{"formula": "Co5Ir (001)", "sg": "C2/m, #12", "case": "a half layer of Ir termination above Co", "xc": "r2SCAN meta-GGA", "E_surf [J/m^2]": 2.7}
{"formula": "Al4NdNi (112)", "sg": "Cmcm, #63", "case": "Al termination above Ni", "xc": "r2SCAN meta-GGA", "E_surf [J/m^2]": 1.4}
{"formula": "MnCo4Ga5", "sg": "P4/mmm", "case": "(100) surface, ending in half a plane of Ga over MnCo4", "xc": "r2SCAN meta-GGA", "E_surf [J/m^2]": 2.0}
{"formula": "GaIrRuY2 (110)", "sg": "Imm2, #44", "case": "a half layer of Ga termination above Y", "xc": "r2SCAN meta-GGA", "E_surf [J/m^2]": 1.5}
{"formula": "dolomite-type B2O6SnSr (0001)", "case": "a half layer of Sr termination above BO3", "xc": "r2SCAN meta-GGA", "E_surf [J/m^2]": 1.1}
{"formula": "ordered CdTe0.5Se0.5 (110)", "sg": "I-42d, #122", "case": "Cd termination above TeSe", "xc": "r²SCAN+rVV10", "E_surf [J/m^2]": 0.4}
{"formula": "AuBi3O6 (10-1)", "sg": "P2/m, #10", "case": "a half layer of Bi termination above 2 O", "xc": "r2SCAN meta-GGA", "E_surf [J/m^2]": 0.4}
{"formula": "WMoS4", "sg": "Cmm2", "case": "(010) surface, ending in 2 S over WMo", "xc": "r²SCAN+rVV10", "E_surf [J/m^2]": 0.2}
{"formula": "InIr2Nb2Sb (001)", "sg": "I-42d, #122", "case": "a half layer of Ir termination above Nb2InSb", "xc": "r2SCAN meta-GGA", "E_surf [J/m^2]": 2.4}
{"formula": "La2Rh3Al9", "sg": "Cmcm", "case": "(110) surface, ending in Al over LaRh2Al5", "xc": "r2SCAN meta-GGA", "E_surf [J/m^2]": 1.6}
{"formula": "C3Hf2Nb (0001)", "sg": "P-3m1, #164", "case": "a half layer of Nb termination above C", "xc": "r2SCAN meta-GGA", "E_surf [J/m^2]": 4.0}
{"formula": "BiCuO2 (111)", "sg": "C2/m, #12", "case": "O termination above O and Bi2Cu2", "xc": "r2SCAN meta-GGA", "E_surf [J/m^2]": 0.2}
{"formula": "Al2Co3Mn (10-10)", "sg": "P-3m1, #164", "case": "MnCo2Al termination above Co2Al2", "xc": "r2SCAN meta-GGA", "E_surf [J/m^2]": 2.7}
{"formula": "GePbS4Tl2 (010)", "sg": "P2_1/c, #14", "case": "Tl termination above S, 2 S (out of GeS2), Ge (out of GeS2), TlPb, S, S, TlPb, Tl, S, GeS2 and GeS2", "xc": "r²SCAN+rVV10", "E_surf [J/m^2]": 0.4}
{"formula": "zinc sulfate (110)", "sg": "Cmcm, #63", "case": "a half layer of Zn termination above O", "xc": "r2SCAN meta-GGA", "E_surf [J/m^2]": 0.7}
{"formula": "FeRbS2 (010)", "sg": "Immm, #71", "case": "S termination above Rb2Fe2S2", "xc": "r²SCAN+rVV10", "E_surf [J/m^2]": 0.3}
{"formula": "Ba2Cu5S6Y (10-1)", "sg": "C2/m, #12", "case": "Cu termination above 2 S", "xc": "r2SCAN meta-GGA", "E_surf [J/m^2]": 0.5}
{"formula": "CGeMn3 (111)", "sg": "Pm-3m, #221", "case": "a half layer of C termination above Mn3Ge", "xc": "r2SCAN meta-GGA", "E_surf [J/m^2]": 1.6}
{"formula": "BaLaO", "sg": "P4/nmm", "case": "(100) surface, ending in half a plane of BaLaO over BaLaO", "xc": "r²SCAN+rVV10", "E_surf [J/m^2]": 0.6}
{"formula": "Ba3O7Sn2 (112)", "sg": "I4/mmm, #139", "case": "Ba (out of BaO) termination above O (out of BaO) and 2 O", "xc": "r2SCAN meta-GGA", "E_surf [J/m^2]": 1.4}
{"formula": "double perovskite barium manganese tungstate (111)", "case": "a half layer of Mn termination above BaO3", "xc": "r²SCAN+U", "E_surf [J/m^2]": 1.1}
{"formula": "ordered Mg0.5Cd0.5O (10-17)", "sg": "R-3m, #166", "case": "a half layer of Cd termination above O", "xc": "r2SCAN meta-GGA", "E_surf [J/m^2]": 1.3}
{"formula": "Al2Ba3Ge2 (013)", "sg": "Immm, #71", "case": "Ba termination above Al", "xc": "r2SCAN meta-GGA", "E_surf [J/m^2]": 0.7}
{"formula": "BaIn2O4 (011)", "sg": "P2_1/c, #14", "case": "O (out of BaIn2O2) termination above BaIn2O (out of BaIn2O2) and 2 O", "xc": "r2SCAN meta-GGA", "E_surf [J/m^2]": 1.1}
{"formula": "fluorite thorium dioxide (111)", "case": "O termination above Th", "xc": "r2SCAN meta-GGA", "E_surf [J/m^2]": 1.0}
{"formula": "YZrAs2", "sg": "R-3m", "case": "(0001) surface, ending in half a plane of Y over As", "xc": "r2SCAN meta-GGA", "E_surf [J/m^2]": 1.7}
{"formula": "silicon diselenide (110)", "sg": "P2_1/c, #14", "case": "Se termination above Se and SiSe2", "xc": "r²SCAN+rVV10", "E_surf [J/m^2]": 0.3}
{"formula": "GaO3Sc (100)", "sg": "C2/c, #15", "case": "Ga termination above O", "xc": "r2SCAN meta-GGA", "E_surf [J/m^2]": 1.2}
{"formula": "L12 YPt3", "sg": "Pm-3m", "case": "(111) surface, ending in YPt3 over YPt3", "xc": "r2SCAN meta-GGA", "E_surf [J/m^2]": 1.7}
{"formula": "cubic magnesium peroxide (110)", "case": "O termination above Mg2O2", "xc": "r2SCAN meta-GGA", "E_surf [J/m^2]": 2.0}
{"formula": "S2Sc2Se (010)", "sg": "Immm, #71", "case": "S2Sc2Se termination above S2Sc2Se", "xc": "r2SCAN meta-GGA", "E_surf [J/m^2]": 0.5}
{"formula": "O5SrTi2 (001)", "sg": "Cmcm, #63", "case": "a half layer of SrO termination above O", "xc": "r2SCAN meta-GGA", "E_surf [J/m^2]": 0.8}